Task: estimate the vdW-DF3-opt2 result for Ti2VC (space group P63/mmc).
Answer: D(E) averaged from about 0.2 eV below to about 0.2 eV above EF 1.114 states/eV per atom

Q: What does HSE give for a Co2NiCu(11-20) slab (space group P3m1, No. 156) (6.2 Å film)?
A: The D(E) averaged from about 0.2 eV below to about 0.2 eV above EF is 0.239 states/eV per atom, the spin polarization near the Fermi level is -13.37 % and the largest local magnetic moment (spin contribution) is 2.145 Bohr magnetons.

Task: estimate the r²SCAN result for a CoPt2Cu4(010) slab (space group Immm, No. 71) (5.4 Å film).
Answer: D(E) averaged from about 0.2 eV below to about 0.2 eV above EF 0.675 states/eV per atom, spin polarization near the Fermi level -34.60 % and largest local magnetic moment (spin contribution) 2.141 Bohr magnetons

Task: estimate the r²SCAN result for a Sc2Zn2Al(100) slab (space group P4/mbm, No. 127) (13.4 Å film).
Answer: D(E) averaged from about 0.2 eV below to about 0.2 eV above EF 0.707 states/eV per atom

Q: What does r²SCAN give for a MgLaPd2(11-20) slab (space group R-3m, No. 166) (9.0 Å film)?
A: The D(E) averaged from about 0.2 eV below to about 0.2 eV above EF is 0.565 states/eV per atom.

Q: What does r²SCAN give for a Co2PdNi4(11-20) slab (space group R3m, No. 160) (3.8 Å film)?
A: The D(E) averaged from about 0.2 eV below to about 0.2 eV above EF is 0.920 states/eV per atom, the spin polarization near the Fermi level is -68.09 % and the largest local magnetic moment (spin contribution) is 2.082 Bohr magnetons.

Q: What does HISS give for a Pu2Ni2Sn(100) slab (space group P4/mbm, No. 127) (7.0 Å film) (remark: not the ground state)?
A: The D(E) averaged from about 0.2 eV below to about 0.2 eV above EF is 0.367 states/eV per atom, the spin polarization near the Fermi level is 43.29 % and the largest local magnetic moment (spin contribution) is 4.857 Bohr magnetons.

Q: What does r²SCAN give for the (100) surface of Fe4Co3Pd (space group I4/mmm) (9.6 Å film)?
A: The D(E) averaged from about 0.2 eV below to about 0.2 eV above EF is 0.602 states/eV per atom, the spin polarization near the Fermi level is -59.95 % and the largest local magnetic moment (spin contribution) is 3.284 Bohr magnetons.

Q: What does GGA-PBEsol give for the (11-20) surface of VPdS2 (space group P-6m2) (7.7 Å film)?
A: The D(E) averaged from about 0.2 eV below to about 0.2 eV above EF is 0.679 states/eV per atom.

Q: What does r²SCAN give for a La4CSe3(110) slab (space group P2/c, No. 13) (10.7 Å film)?
A: The D(E) averaged from about 0.2 eV below to about 0.2 eV above EF is 0.396 states/eV per atom.

Task: estimate the GGA-PBEsol result for the (110) surface of Ag7Cu (space group P4/mmm) (8.1 Å film) (remark: doubtful).
Answer: D(E) averaged from about 0.2 eV below to about 0.2 eV above EF 0.347 states/eV per atom

Q: What does GGA-PBEsol give for a Li2CaAg2P2(10-11) slab (space group R-3m, No. 166) (3.6 Å film)?
A: The D(E) averaged from about 0.2 eV below to about 0.2 eV above EF is 0.203 states/eV per atom.